Calculations on InScS₃ (R3c, #161) with PBEsol (remark: without LO-TO splitting) yield an ω_max(Γ) of 338 cm⁻¹.
With r2SCAN, we obtain for Al₄InPAs₄ (R3m, #160) (remark: without LO-TO splitting) an ω_max(Γ) of 438 cm⁻¹.
Calculations on Lu₃LaN₂Se₂F₂ (Cm, #8) with r2SCAN (remark: without LO-TO splitting) yield an ω_max(Γ) of 597 cm⁻¹.
Calculations on NiPt (P4/mmm) (on the lattice of RuPt) with LDA (remark: without LO-TO splitting) yield an ω_max(Γ) of 180 cm⁻¹.